Computed values

At the r2SCAN level, an extra Mg atom in amorphous silicon oxycarbide with 9% C and no H (charge 0, mean over cells) (remark: the glass is a bond-switching model) shows a Bader atomic charge of Mg at the migration starting point of 1.74 e, a total magnetic moment in the initial state of migration of 0.0 Bohr magnetons, a Mg nearest-neighbor distance before migration of 1.90 Å and a glass strain energy at the initial minimum of the migration path of 5.85 eV.
At the r2SCAN level, an In atom (with a share of the trapped electrons; neighbours O at 2.12, 2.17, 2.29 and 2.48 Å; nearest metal Ga at 2.58 Å; 2.09 Å from the defect) at an O vacancy holding one H (charge -1; as H on metal; the missing O was bonded to 1 In and 2 Ga; nearest metals Ga at 1.8 Å, In at 2.1 Å, Ga at 2.1 Å, Ga at 3.4 Å and Ga at 3.6 Å) in amorphous In-Ga oxide (In:Ga = 1:5) (remark: not checked against measurements; a learned potential made the glass; metals trap two of the electrons, and in HSE06 such forms are almost never as stable as charge +1; without the cell's charged background, about 0.2 eV higher per unit of positive charge; with the core hole its sign may differ) shows an In 1s XPS binding energy shift (initial-state approximation) referenced to the mean of all In sites in the defect-free film of -0.37 eV and an In 1s BE shift (initial state only, same atom, defective minus pristine) of -0.24 eV.